We ran PBEsol on the (11-20) surface of PdNiCu2 [R-3m] (5.2 Å film) and found that its mean NN distance is 2.418 Å, its film thickness measured between the outermost atomic centers is 4.165 Å and its shortest interatomic distance is 2.308 Å.
We ran PBEsol on a Zn-for-Sn substitution in Sc₅Ga₂Sn [Fmmm, #69] (1-in-4 replacement) and found that its substitutional energy is 1.65 eV.
We ran LDA on VZn₃Ga₃ [R-3m, #166] and found that its mean atomic volume is 14.9 Å3/atom.
When the Mn₆Co₅Ni(001) surface [Immm, #71] (18.0 Å thick layer) is calculated with r2SCAN, the density of states N(E) averaged over approximately E_F ± 0.2 eV is 0.686 states/eV per atom, the spin polarization near the Fermi level is 61.24 % and the highest spin moment of any atom is 3.730 μ_B.
We ran r2SCAN on CaPd₂Sn [Pmmn, #59] and found that its mean atomic volume is 21.3 Å3/atom.
When Ag₂Au₃In [C2, #5] is calculated with r2SCAN, the crystallographic density D_x is 14.12 g/cm³, the mean NN distance is 2.897 Å, the length of lattice vector a is 8.887 Å, the b-axis length is 5.065 Å, the c lattice constant is 5.599 Å and the ∠(a, c) of the conventional cell is 120.7 deg.
When CsSbF4 [C2] is calculated with PBEsol, the heat of formation is -2.54 eV/atom.
When the Ag₃AuS₂(010) surface [Ibam, #72] (12.7 Å thick layer) is calculated with HSE12+SOC, the calculated lowest direct band-gap energy E_dir is 2.660 eV.
We ran PBEsol on a thin film exposing the (11-20) face of NaAcTe₂ (~9 Å thick ({110} of the parent cubic lattice), outermost Ac replaced by La) and found that its conduction band minimum below the vacuum level is 3.07 eV.
We ran PBEsol on a thin film exposing the (10-10) face of Ag₂CrO₂ (~10 Å thick, outermost Ag replaced by Cu) and found that its electron work function is 4.42 eV.
We ran r2SCAN on the Pb₅SnS₄Se₂(10-10) surface [P-3m1, #164] (7.3 Å thick layer) and found that its calculated bandgap is 1.10 eV.
When Cu5CoPt2Ni6 [Cm] is calculated with PBEsol, the mean separation ⟨d⟩ between cobalt and its 12 closest neighbors is 2.552 Å and the mean separation ⟨d⟩ between platinum and its 12 closest neighbors is 2.573 Å.
We ran r2SCAN on the Hg₃ZnSe₂Te₂(11-20) surface [R3m, #160] (8.8 Å thick layer) and found that its mean NN distance is 2.599 Å, its film thickness measured between the outermost atomic centers is 7.569 Å and its shortest interatomic distance is 2.427 Å.
We ran PBEsol on the chalcopyrite CGSe(110) surface [I-42d, #122] (5.9 Å thick layer) and found that its conduction band minimum below the vacuum level is 4.76 eV. Experiment gives CuGaSe2 (I-42d) an electron affinity of 4 eV.
When KNaCuS₂ [Cmc2₁, #36] is calculated with PBEsol, the heat of formation is -0.73 eV/atom.
When the (010) surface of Hf5Zn [Cmmm] (12.9 Å film) is calculated with r2SCAN, the mean NN distance is 3.005 Å, the film thickness measured between the outermost atomic centers is 10.63 Å and the shortest interatomic distance is 2.957 Å.